Calculated properties

a fit to the RPA's screening (on r2SCAN's bands) predicts that tetragonal silver gallium sulfide has an inverse range of the dielectric screening of 1.28 Å⁻¹.

a fit to the RPA's screening (on r2SCAN's bands) gives Mg2Sn2AsP3 [C2] an inverse range of the dielectric screening of 1.16 Å⁻¹.

a fit to the RPA's screening (on r2SCAN's bands) predicts that cesium magnesium iodide (CsMgI3) [P63/mmc, No. 194] has an inverse range of the dielectric screening of 1.16 Å⁻¹.

a fit to the RPA's screening (on r2SCAN's bands) predicts that In1 Na1 Se2 [I-42d, No. 122] has an inverse range of the dielectric screening of 1.11 Å⁻¹.

a fit to the RPA's screening (on r2SCAN's bands) predicts that barium tetragermanate-type BaSi4O9 [P321, No. 150] has an inverse range of the dielectric screening of 1.44 Å⁻¹.

a fit to the RPA's screening (on r2SCAN's bands) gives Ga2SnTe [I-42d] an inverse range of the dielectric screening of 1.13 Å⁻¹.

a fit to the RPA's screening (on r2SCAN's bands) predicts that CaBe2N2 [I4/mcm] has an inverse range of the dielectric screening of 1.38 Å⁻¹.

a fit to the RPA's screening (on r2SCAN's bands) gives Al1 H2 Rb1 [Cmcm, No. 63] an inverse range of the dielectric screening of 1.05 Å⁻¹.

a fit to the RPA's screening (on r2SCAN's bands) gives strontium orthoplumbate (Sr2PbO4) [Pbam, No. 55] an inverse range of the dielectric screening of 1.36 Å⁻¹.

a fit to the RPA's screening (on r2SCAN's bands) predicts that orthorhombic calcium hafnate [Pnma, No. 62] has an inverse range of the dielectric screening of 1.44 Å⁻¹.

a fit to the RPA's screening (on r2SCAN's bands) gives InGeTe3 [R-3] an inverse range of the dielectric screening of 1.14 Å⁻¹.

a fit to the RPA's screening (on r2SCAN's bands) predicts that CaGe4O9 [P321] has an inverse range of the dielectric screening of 1.38 Å⁻¹.

a fit to the RPA's screening (on r2SCAN's bands) gives cesium dithionate (Cs2S2O6) [P63mc, No. 186] an inverse range of the dielectric screening of 1.32 Å⁻¹.

a fit to the RPA's screening (on r2SCAN's bands) gives inverse spinel MgGa2O4 [Imma] an inverse range of the dielectric screening of 1.47 Å⁻¹.

a fit to the RPA's screening (on r2SCAN's bands) predicts that Bi2 Ge3 O9 [P63/m, No. 176] has an inverse range of the dielectric screening of 1.30 Å⁻¹.

a fit to the RPA's screening (on r2SCAN's bands) gives B2 Be1 Na2 O5 [C2/c, No. 15] an inverse range of the dielectric screening of 1.42 Å⁻¹.

a fit to the RPA's screening (on r2SCAN's bands) predicts that molybdenyl nitrate (MoO2(NO3)2) [P21/c, No. 14] has an inverse range of the dielectric screening of 1.32 Å⁻¹.

a fit to the RPA's screening (on r2SCAN's bands) predicts that sodium yttrium pyrophosphate (NaYP2O7) [P21/m, No. 11] has an inverse range of the dielectric screening of 1.34 Å⁻¹.

a fit to the RPA's screening (on r2SCAN's bands) predicts that Ge1 Rb3 Se3 [C2/c, No. 15] has an inverse range of the dielectric screening of 1.15 Å⁻¹.

a fit to the RPA's screening (on r2SCAN's bands) predicts that Ca1 Ge1 O5 Zr1 [P-1, No. 2] has an inverse range of the dielectric screening of 1.39 Å⁻¹.

a fit to the RPA's screening (on r2SCAN's bands) predicts that tetraarsenic pentasulfide (As4S5) [P21/m, No. 11] has an inverse range of the dielectric screening of 1.22 Å⁻¹.

a fit to the RPA's screening (on r2SCAN's bands) predicts that zinc-blende cadmium sulfide has an inverse range of the dielectric screening of 1.23 Å⁻¹.

a fit to the RPA's screening (on r2SCAN's bands) gives N3 Sc1 Y2 [P-3m1, No. 164] an inverse range of the dielectric screening of 1.42 Å⁻¹.

a fit to the RPA's screening (on r2SCAN's bands) predicts that As1 Si1 Te3 [R-3, No. 148] has an inverse range of the dielectric screening of 1.17 Å⁻¹.